{"formula": "galena (PbS)", "sg": "Fm-3m, No. 225", "case": "substitutional arsenic on the lead site (AsPb)", "xc": "r2SCAN+rVV10", "distance from the As atom to its nearest neighbour, S (charge +1) [Å]": 2.30, "displacement of the As atom from the lattice site (charge +1) [Å]": 0.45}